Computed values

[DFT-r2SCAN] wurtzite BeO (space group P63mc), B on Be's site next to F on O's site, charge 0 (remark: such values missed their lab check, which had only other elements): initial-state Be 1s binding-energy shift from the perfect crystal (one atom 2.3 Å from the defect's centre) = 0.58 eV, initial-state Be 1s binding-energy shift from the perfect crystal (mean over 2 atoms 2.4 Å from the defect's centre) = 0.56 eV, initial-state Be 1s binding-energy shift from the perfect crystal (one atom 3.1 Å from the defect's centre, the 3rd highest in value of 3 sorts there) = -0.76 eV, initial-state Be 1s binding-energy shift from the perfect crystal (mean over 2 atoms 3.1 Å from the defect's centre, the 2nd highest in value of 3 sorts there) = 0.09 eV, initial-state Be 1s binding-energy shift from the perfect crystal (one atom 3.1 Å from the defect's centre, the highest in value of 3 sorts there) = 0.18 eV, initial-state Be 1s binding-energy shift from the perfect crystal (one atom 5.3 Å from the defect's centre) = -0.47 eV